We ran r2SCAN on a self-trapped hole in orthorhombic SrSnO3 [Pnma] and found that its trapping energy is 0.37 eV, its level above valence band is 1.33 eV, its distortion energy is 0.96 eV and its hopping barrier is 0.14 eV. When a self-trapped electron in FeRuSiTi [F4̄3m] is calculated with r2SCAN (remark: no self-trapped carrier was found), the trapping energy is 0.00 eV. We ran r²SCAN+rVV10 on a self-trapped hole in LaPdBi [F-43m] (remark: no self-trapped carrier was found) and found that its trapping energy is 0.00 eV. We ran r2SCAN on a self-trapped hole in BO₂SeY [Cmc2₁] (remark: no self-trapped carrier was found) and found that its trapping energy is 0.00 eV. We ran r2SCAN on a self-trapped hole in perovskite BiInO₃ [Pna2₁] and found that its trapping energy is 0.46 eV, its level above valence band is 1.18 eV, its distortion energy is 0.72 eV and its hopping barrier is 0.13 eV. We ran r2SCAN on a self-trapped electron in BrF₃RbSb [P1̄] and found that its trapping energy is 1.51 eV, its level below conduction band is 3.63 eV and its distortion energy is 2.12 eV. We ran r2SCAN on a self-trapped hole in tetragonal S₂Si [I4̄2d] and found that its trapping energy is 0.04 eV, its level above valence band is 0.57 eV and its distortion energy is 0.53 eV. We ran r²SCAN+rVV10 on a self-trapped hole in Cd4TeSe3 [Pmm2] (remark: no self-trapped carrier was found) and found that its trapping energy is 0.00 eV. We ran r²SCAN+rVV10 on a self-trapped electron in Ge₄Se₉ [Pca2₁] (remark: no self-trapped carrier was found) and found that its trapping energy is 0.00 eV. When a self-trapped electron in BeO₄Zn₃ [Pmn2₁] is calculated with r2SCAN (remark: no self-trapped carrier was found), the trapping energy is 0.00 eV. We ran r2SCAN on a self-trapped hole in Ge₃O₈Sr₂ [C2/m] and found that its trapping energy is 0.87 eV, its level above valence band is 2.28 eV and its distortion energy is 1.41 eV. When a self-trapped hole in C₁₂H₁₆CaK₂N₁₂O₁₆ [C2/m] is calculated with r²SCAN+rVV10, the trapping energy is 0.64 eV, the level above valence band is 1.62 eV, the distortion energy is 0.98 eV and the hopping barrier is 0.19 eV. When a self-trapped electron in Al₂GaSb₃ [Cc] is calculated with r²SCAN+rVV10 (remark: no self-trapped carrier was found), the trapping energy is 0.00 eV. We ran r²SCAN+rVV10 on a self-trapped hole in Ag₂CdGeSe₃Te [Cm] (remark: no self-trapped carrier was found) and found that its trapping energy is 0.00 eV. When a self-trapped hole in AsCoS [Pmn2₁] is calculated with r2SCAN (remark: no self-trapped carrier was found), the trapping energy is 0.00 eV. We ran r2SCAN on a self-trapped electron in Ag₂CaO₄ [I4₁/a] (remark: no self-trapped carrier was found) and found that its trapping energy is 0.00 eV.